DFT results

crystal & symmetry & case & functional & remark & result & experimental value \\
\hline
Pb$_{2}$TlSe$_{3}$ & No. 164 & - & r2SCAN+rVV10 & - & incompressibility 49 GPa & - \\
WTiN$_{2}$ & No. 123 & - & r2SCAN & - & shear modulus 129 GPa; elastic modulus (E) 343 GPa & - \\
Ni$_{3}$Mo$_{2}$P & No. 194 & - & r2SCAN & the magnetic order is undecided & largest site-resolved magnetic moment 0.39 Bohr magnetons; μ$_{0M}$ 0.21 T; abs((N_↑ − N_↓)/(N_↑ + N_↓)) at E$_{F}$ 34 %; energetic preference for ferromagnetism over the lowest-lying alternative ordering 1 meV per magnetic atom & - \\
SnZrO$_{4}$ & No. 65 & - & PBEsol & - & calculated electronic band gap 2.1 eV & - \\
hexagonal iron germanide & - & - & r2SCAN+rVV10 & - & mass per unit volume 7.38 g/cm^3; energy relative to the most stable decomposition products 51 meV atom⁻¹; crystal binding energy relative to isolated atoms 4.51 eV per atom; total density of states (TDOS) at E$_{F}$ 0.66 per eV per atom & - \\
LuAP perovskite & - & - & r2SCAN, harmonic & - & minimum optical phonon frequency at q = 0 (r2SCAN, imaginary given as negative) 97 cm^-1; r2SCAN maximum zone-center phonon frequency without the nonanalytic correction 728 cm^-1; ω$_{min}$ at cell-doubling q-points (r2SCAN, negative if imaginary) 82 cm^-1; r2SCAN imaginary soft-mode frequency (most negative value, 0 if none) 0 cm^-1; max. phonon freq. (r2SCAN) 758 cm^-1; ⟨ω$_{ph}$⟩ (r2SCAN) 402 cm^-1 & - \\
In$_{2}$PtSr & No. 63 & - & r2SCAN & - & mass per unit volume 8.65 g/cm^3; energy relative to the most stable decomposition products -33 meV atom⁻¹; crystal binding energy relative to isolated atoms 3.87 eV per atom; total density of states (TDOS) at E$_{F}$ 0.41 per eV per atom & - \\
AlCd$_{2}$AgS$_{4}$ & No. 82 & - & r2SCAN & - & V/N 23 Å^3/atom & - \\
V$_{3}$Ta$_{2}$Ge & No. 194 & - & r2SCAN & - & V/N 15 Å^3/atom & - \\
D019 Ir$_{3}$W & - & - & r2SCAN & - & net spin moment 0.0 μB/atom & - \\
Th2Zn2Te & R-3m & (01-15) surface & r2SCAN+rVV10 & - & workfunction 3.5 eV & - \\
X2-lutetium oxyorthosilicate & No. 15 & (10-1) slab & r2SCAN & - & surface energy σ 1.1 J/m^2 & - \\
ZnKAs & No. 194 & - & HSE06 & - & calculated min. direct gap 1.24 eV & - \\
Nb$_{2}$RaO$_{6}$ & No. 20 & - & r2SCAN & - & net spin moment 0.0 μB/atom & - \\
ordered CdTe$_{0.2}$S$_{0.8}$ & No. 82 & - & HSE06 & - & calculated electronic band gap 1.9 eV & CdTe0.2S0.8 (alloy, wurtzite, P63mc): optical gap 2.0 eV (film, direct allowed transition, optical transmission) \\
Sc$_{3}$C$_{2}$ & No. 166 & - & Meep, on r2SCAN+rVV10 & - & wire-grid extinction ratio (ER) at λ = 365 nm 19.1 dB; TM transmittance of the wire-grid polarizer at 365 nm 65 % & - \\
Cd$_{2}$NaBO$_{4}$ & No. 121 & - & HSE06 & - & calculated min. direct gap 3.15 eV; mass per unit volume 5.46 g/cm^3; energy relative to the most stable decomposition products 66 meV atom⁻¹ & - \\
epsilon-Al$_{8}$Fe$_{5}$ & - & - & r2SCAN+DMFT at 600 K with a fixed double counting, paramagnetic, with an assumed rate for phonons & - & electrical resistivity at 600 K from dynamical mean-field theory 186 μΩ cm & - \\
Sb$_{3}$SiSe$_{6}$ & No. 146 & (010) slab & r2SCAN & - & surface energy σ 0.1 J/m^2 & - \\
Al$_{3}$PdTa$_{2}$ & No. 194 & - & PBEsol & - & V/N 15 Å^3/atom & - \\
BeTe (beryllium telluride) & No. 216 & - & r2SCAN & - & lattice thermal conductivity along the most conductive direction at 300 K (BTE, r2SCAN) 77.55 W/(m·K) & - \\
PKU-5 (Al4B6O15) & - & - & r2SCAN0 & without LO-TO splitting & highest optical phonon frequency at Γ 1461 cm^-1 & - \\
AgYbS$_{2}$ & No. 141 & - & r2SCAN & - & mass per unit volume 6.81 g/cm^3; energy relative to the most stable decomposition products -24 meV atom⁻¹; crystal binding energy relative to isolated atoms 4.08 eV per atom; total density of states (TDOS) at E$_{F}$ 0.89 per eV per atom & - \\
SrGeSe$_{2}$ & No. 14 & - & r2SCAN & - & incompressibility 30 GPa & - \\